DFT results

Ti$_{2}$Nb$_{2}$Ni$_{2}$C in I$\bar{4}$m2 | PBE | maximum atom-resolved spin moment: 0.000 μ_B
BaSrRuPbO6 in I-4 | HSEsol | maximum atom-resolved spin moment: 1.588 μ_B